According to ωB97M-V//ωB97X-D3(BJ), gaseous CuH2 (name: copper dihydride) has a Cu 3d weight in the excess-electron MO of the relaxed anion of 61 %, a Cu 4s weight in the excess-electron MO of the relaxed anion of 32 %, a H 1s weight in the excess-electron MO of the relaxed anion of 7 % and an excess-electron orbital RMS radius (optimised anion) of 1.3 Å.